With DFT (r2SCAN), we obtain for rhombohedral Pd<sub>12</sub>RhFe<sub>6</sub> in #148 a worst-axis resistivity scaling figure of merit ρ<sub>0</sub> × λ of 16.3 ×10⁻¹⁶ Ω m² and a transport spin polarization P<sub>t</sub> of 77 %.

With DFT (r2SCAN), we obtain for orthorhombic InMg<sub>4</sub>Ba in #63 a worst-axis resistivity scaling figure of merit ρ<sub>0</sub> × λ of 29.8 ×10⁻¹⁶ Ω m².

Calculations on tetragonal Bi<sub>2</sub>Pd<sub>9</sub>Y in #123 with DFT (r2SCAN) yield a worst-axis resistivity scaling figure of merit ρ<sub>0</sub> × λ of 46.0 ×10⁻¹⁶ Ω m².

With DFT (r2SCAN), we obtain for tetragonal Ga<sub>2</sub>Ni<sub>9</sub>Fe in #123 a worst-axis resistivity scaling figure of merit ρ<sub>0</sub> × λ of 15.5 ×10⁻¹⁶ Ω m² and a transport spin polarization P<sub>t</sub> of 48 %.

With DFT (r2SCAN), we obtain for Pr2Rh3Si in R-3m a worst-axis resistivity scaling figure of merit ρ<sub>0</sub> × λ of 16.5 ×10⁻¹⁶ Ω m².

With DFT (r2SCAN), we obtain for orthorhombic BiPd<sub>4</sub>Se in #74 a worst-axis resistivity scaling figure of merit ρ<sub>0</sub> × λ of 27.4 ×10⁻¹⁶ Ω m².

With DFT (r2SCAN), we obtain for tetragonal Zn<sub>5</sub>Au<sub>2</sub>Ag in #139 a worst-axis resistivity scaling figure of merit ρ<sub>0</sub> × λ of 11.0 ×10⁻¹⁶ Ω m².

With DFT (r2SCAN), we obtain for HfTiFe in Imma a worst-axis resistivity scaling figure of merit ρ<sub>0</sub> × λ of 32.1 ×10⁻¹⁶ Ω m² and a transport spin polarization P<sub>t</sub> of 18 %.

With DFT (r2SCAN), we obtain for orthorhombic Al<sub>5</sub>Ga<sub>3</sub>Sr<sub>2</sub> in #72 a worst-axis resistivity scaling figure of merit ρ<sub>0</sub> × λ of 68.1 ×10⁻¹⁶ Ω m².

Calculations on tetragonal SnIrNiLaP in #129 with DFT (r2SCAN) yield a worst-axis resistivity scaling figure of merit ρ<sub>0</sub> × λ of 25.8 ×10⁻¹⁶ Ω m².

Calculations on Y2Ni3RhSi4 in P-4m2 with DFT (r2SCAN) yield a worst-axis resistivity scaling figure of merit ρ<sub>0</sub> × λ of 19.9 ×10⁻¹⁶ Ω m².

Calculations on tetragonal InAu<sub>2</sub>Hf<sub>2</sub> in #136 with DFT (r2SCAN) yield a worst-axis resistivity scaling figure of merit ρ<sub>0</sub> × λ of 52.6 ×10⁻¹⁶ Ω m².

Calculations on tetragonal Ga<sub>5</sub>HfSc<sub>4</sub> in #123 with DFT (r2SCAN) yield a worst-axis resistivity scaling figure of merit ρ<sub>0</sub> × λ of 25.6 ×10⁻¹⁶ Ω m².

Calculations on rhombohedral SnHf<sub>2</sub>B in #166 with DFT (r2SCAN) yield a worst-axis resistivity scaling figure of merit ρ<sub>0</sub> × λ of 61.6 ×10⁻¹⁶ Ω m².

With DFT (r2SCAN), we obtain for WFeB4 in P-6m2 a worst-axis resistivity scaling figure of merit ρ<sub>0</sub> × λ of 56.8 ×10⁻¹⁶ Ω m².

With DFT (r2SCAN), we obtain for monoclinic Sn<sub>5</sub>Mg in #12 a worst-axis resistivity scaling figure of merit ρ<sub>0</sub> × λ of 11.5 ×10⁻¹⁶ Ω m².

With r2SCAN+rVV10, we obtain for La8Bi3SbTe4 in R-3m a worst-axis resistivity scaling figure of merit ρ<sub>0</sub> × λ of 25.5 ×10⁻¹⁶ Ω m².

With DFT (r2SCAN), we obtain for rhombohedral Sn<sub>2</sub>Pd<sub>3</sub>Se<sub>2</sub> in #166 a worst-axis resistivity scaling figure of merit ρ<sub>0</sub> × λ of 30.3 ×10⁻¹⁶ Ω m².

With DFT (r2SCAN), we obtain for tetragonal ZnCo<sub>3</sub>La<sub>2</sub>Ge<sub>4</sub> in #115 a worst-axis resistivity scaling figure of merit ρ<sub>0</sub> × λ of 39.8 ×10⁻¹⁶ Ω m².

Calculations on monoclinic GaAu<sub>5</sub>Ag<sub>6</sub> in #12 with DFT (r2SCAN) yield a worst-axis resistivity scaling figure of merit ρ<sub>0</sub> × λ of 13.0 ×10⁻¹⁶ Ω m².

With r2SCAN+rVV10, we obtain for Ba2Ag3Sb5 in C2/c a worst-axis resistivity scaling figure of merit ρ<sub>0</sub> × λ of 63.4 ×10⁻¹⁶ Ω m².

With DFT (r2SCAN), we obtain for triclinic Ga<sub>2</sub>In<sub>5</sub>Ag<sub>4</sub> in #2 a worst-axis resistivity scaling figure of merit ρ<sub>0</sub> × λ of 15.4 ×10⁻¹⁶ Ω m².

With DFT (r2SCAN), we obtain for tetragonal AuPt<sub>6</sub>Mo in #123 a worst-axis resistivity scaling figure of merit ρ<sub>0</sub> × λ of 30.9 ×10⁻¹⁶ Ω m².

Calculations on hexagonal Ti<sub>3</sub>Zr<sub>4</sub> in #176 with DFT (r2SCAN) yield a worst-axis resistivity scaling figure of merit ρ<sub>0</sub> × λ of 30.6 ×10⁻¹⁶ Ω m².